{"formula": "Y4Se2S", "sg": "R-3m", "xc": "r2SCAN+rVV10", "g(EF) [per eV per atom]": 0.56}
{"formula": "Pt₃Lu₅", "sg": "#193", "xc": "r2SCAN", "g(EF) [per eV per atom]": 0.77}